First-principles data

compound	symmetry	case	functional	theoretical offset of the lowest direct gap above the band gap [eV]	n-side electron DOS mass [m₀]
BiSb$_{3}$S$_{6}$	P2$_{1}$/m, #11	plane: (0 0 1), donors: 5, acceptors: 5, bias: 0.3, permittivity: 12	HSE06 with spin-orbit coupling	0.09	0.68
SnMg$_{2}$GeN$_{4}$	Pmn2$_{1}$, #31	plane: (1 0 0), donors: 10, acceptors: 10, bias: 0.6, permittivity: 11.7	HSE06 with spin-orbit coupling	0.00	0.24
Zn$_{2}$Ag$_{3}$SbO$_{6}$	R-3c, #167	plane: (0 0 1), donors: 10, acceptors: 10, bias: 0.3, permittivity: 2.01	HSE06 with spin-orbit coupling	0.03	0.39
Cu$_{5}$CsSe$_{3}$	Pmma, #51	plane: (0 1 0), donors: 4.5, acceptors: 4.5, bias: 0.3, permittivity: 10.8	HSE06 with spin-orbit coupling	0.03	0.54
cubic antiperovskite BiCa$_{3}$N	-	donors: 5, acceptors: 5, bias: 0.3	r2SCAN with spin-orbit coupling	0.00	0.53